First-principles data

crystal & space group & system & theory & remark & specific surface energy [J m⁻²] \\
\hline
FePtPdNi & R3m, #160 & (11-20)-oriented surface, 6.7 Å thick layer & PET-OMat-S (machine-learned potential) & - & 1.94 \\
Zn7Al & I4/mmm, #139 & (100)-oriented surface, 9.7 Å thick layer & HISS & doubtful: it includes the strain energy of another functional's geometry & 1.02 \\
NiAg2Cu4 & R3m, #160 & (11-20)-oriented surface, 5.3 Å thick layer & GGA-PBEsol & - & 1.54 \\
BaPt2Al2 & P4/nmm, #129 & (100)-oriented surface, 8.9 Å thick layer & MS1 & doubtful: it includes the strain energy of another functional's geometry & 0.89 \\
Ba2AuSe & Pmmn & (100) surface, 9.1 Å film & r2SCAN meta-GGA & - & 0.55 \\
Ru5Pt2 & Immm, #71 & (010)-oriented surface, 7.6 Å thick layer & vdW-DF & doubtful: it includes the strain energy of another functional's geometry & 2.51 \\
RhAs & Pnma, #62 & (100)-oriented surface, 14.1 Å thick layer & HSE06 hybrid DFT & doubtful: it includes the strain energy of another functional's geometry & 1.59 \\
Si5C3 & P3m1 & (11-20) surface, 7.9 Å film & HSE03 & doubtful: it includes the strain energy of another functional's geometry & 1.44 \\
Pb4S3Se & P21/m & (010) surface, 6.3 Å film & HISS+SOC & doubtful: it includes the strain energy of another functional's geometry & 0.39 \\
Cu2HgIn2S5 & Cm, #8 & (010)-oriented surface, 3.9 Å thick layer & r2SCAN meta-GGA & - & 0.39 \\
α-WB & - & (100)-oriented surface, 6.2 Å thick layer & HSEsol & doubtful: it includes the strain energy of another functional's geometry & 4.23 \\
Fe6CoPt2Ni & P4mm, #99 & (110)-oriented surface, 7.7 Å thick layer & r2SCAN+rVV10 & doubtful: it includes the strain energy of another functional's geometry & 2.65 \\